Simulation summary

rock-salt PbSe, +6.75% shear deformation between [110] and [001] by LDA => wavenumber of the lowest-lying optical phonon at the Brillouin zone centre (negative if imaginary) 54.14 cm-1
Cs2LiBiCl6 (space group Fm-3m, no. 225) by WC => calculated direct gap Eg,dir 3.863 eV
Zr2MoAu (space group Fm-3m), +1% biaxial strain in the (001) plane by r2SCAN (remark: without LO-TO splitting) => highest Γ-point phonon frequency 195 cm-1
chalcopyrite CdSnAs2, -1.5% (100) biaxial strain by PET-OMat-S (machine-learned potential) => wavenumber of the lowest-lying optical phonon at the Brillouin zone centre (negative if imaginary) 35.82 cm-1
Hg3Sb2AsP3 (space group P31m, no. 157) by HSE06+D3(BJ) (remark: doubtful: it relaxed to a cell whose proportions differ from the given one's by over 8%) => D(E) averaged from about 0.4 eV below to about 0.4 eV above EF 0.164 states/eV per atom, highest Gamma-point phonon wavenumber of the calculated cell 378.6 cm-1
YCu5Te (space group P4/mmm) by r²SCAN+SOC => D(E) averaged from about 0.2 eV below to about 0.2 eV above EF 0.434 states/eV per atom
Ba6GeO8 (space group Fm-3m, no. 225) by HSE06 => calculated band-gap energy 2.16 eV
NaTlI2 (space group R3m, no. 160) by PBEsol => volume per atom 37.5 Å³ per atom